We ran HSE06 ΔSCF on r²SCAN+rVV10 geometries on a C atom (in C12H31MoN4; bonded to N and 3 C; one of 2 alike) of reacted Mo(NtBu)2(NMe2)2 (turned into C12H31MoN4 (with H from the slab, on O)) on a-SiO2 (4.1 OH/nm²) (adsorbate coverage of 0.34 per nm²) (remark: not checked against measurements; one small patch, and a learned potential made the glass; the surface is metastable, as it has a lower form; other products may be lower) and found that its core-level C 1s binding-energy shift (relative to C bonded to N and 3 C in gaseous Mo(NtBu)2(NMe2)2) is 0.00 eV.

When a C atom (bonded to 3 H and N; one of 2 alike) of intact adsorbed SiH3(NMe2) on 0.25 ML O(hcp)/Ru(0001)-(2×2) (adsorbate coverage of 0.99 per nm²) is calculated with PBEsol ΔSCF on r²SCAN+rVV10 geometries (remark: not checked against measurements; at best metastable, as a reacted form is lower), the core-level C 1s binding-energy shift (relative to C bonded to 3 H and N in gaseous SiH3(NMe2), after adding the adsorbate-free surface's work function) is -0.98 eV.

When a C atom (bonded to 3 H and Si; one of 2 alike) of intact adsorbed SiMe2(NMe2)2 on HfO2(-111) (monoclinic, fluorinated, F coverage 18.3 nm⁻²) (adsorbate coverage of 0.76 per nm²) is calculated with r²SCAN ΔSCF on r²SCAN+rVV10 geometries (remark: not checked against measurements; the surface is metastable, as it has a lower form; a bond of the surface opens), the C 1s XPS chemical shift vs. C bonded to 3 H and one Si in gas-phase BDMADMS is 2.53 eV, the C 1s XPS binding energy shift due to initial-state effects, relative to C attached to 3 H and Si in bis(dimethylamino)dimethylsilane (BDMADMS) vapor is 3.22 eV and the relaxation part of the C 1s BE shift with respect to C bonded to 3 H and one Si in gas-phase BDMADMS is -0.69 eV.

We ran r²SCAN ΔSCF on r²SCAN+rVV10 geometries on a C atom (in C5H13O2Si; bonded to 3 H and O; one of 2 alike) of the adsorbed product of the step Si-H* + Si(nPr)(OMe)3 → Si-Si(nPr)(OMe)2* + MeOH on H/Si(100)-(2×1) (1 ML, one H per dimer atom) (adsorbate coverage of 0.85 per nm²) (remark: not checked against measurements; the product may have lower forms) and found that its core-level C 1s binding-energy shift (relative to C bonded to 3 H and O in gaseous Si(nPr)(OMe)3) is -1.37 eV, its initial-state part of the C 1s shift (relative to C bonded to 3 H and O in gaseous Si(nPr)(OMe)3) is 0.31 eV and its final-state (screening) part of the C 1s shift (relative to C bonded to 3 H and O in gaseous Si(nPr)(OMe)3) is -1.68 eV.